| crystal | case | theory | remark | isotropic component of the phosphorus-31 hyperfine tensor [MHz] | dipolar ³¹P hyperfine coupling T (A∥ = A_iso + 2T) [MHz] |
|---|---|---|---|---|---|
| zinc blende GaP | silicon–tellurium complex (SiGa–TeP), charge +1, spin 1/2, about C3v symmetry, nucleus: P with 4 Ga at 2.36 to 2.37 Å, 5.88 Å from the atom with the most spin, mean of 6 alike | DD-PBE0 on HSE06 geometries | this charge is never the stable one; rough, as it's sensitive to the k-mesh; the isotropic part lacks core polarization | 18.3 | 1.08 |